{"compound": "hydroxylated (101) face of α-cristobalite SiO2 with 4.9 OH nm⁻² present as single silanols", "system": "band of the Si-O stretch of O bonded to Hf and Si (mixed with the Hf-O stretch of O bonded to Hf and Si; one mode per cell) at the reacting site before the step Hf-O-H* + HfCl4 → Hf-O-HfCl3* + HCl (earlier: HfCl4 binds at O-H and loses Cl as HCl, then H2O replaces the grafted group's Cl with OH, releasing HCl (three times)), cell covering 1.6 square nanometres", "method": "PBEsol", "remark": "not checked against measurements; rough, from few k-points", "IR band intensity per simulation cell (sum over both field directions parallel to the surface) [km/mol]": 32}
{"compound": "pristine Si(001)(2×1)", "system": "band of the Si-H stretch of SiH bonded to Ge and two Si (one mode per cell) at the reacting site after the step Si2H6(g) → Si2H5* + H* (at the two atoms of one dimer (bare Si and bare Ge)), cell covering 2.4 square nanometres", "method": "rev-vdW-DF2", "remark": "not checked against measurements; the product may have lower forms", "IR intensity per cell from the dynamic dipole normal to the surface [km/mol]": 9.3}